Bi(01-12)/1L-GaTe contact / r2SCAN+rVV10 / interfacial spacing: 3.569 angstrom
IrLa in Pnma, Ir-193 Mossbauer data / r2SCAN / iridium quadrupole splitting Δ: 2.85 mm/s / zz component of the Ir electric-field-gradient tensor in its principal axis system: 18.5 ×10²¹ V/m² / η of the EFG at Ir: 0.09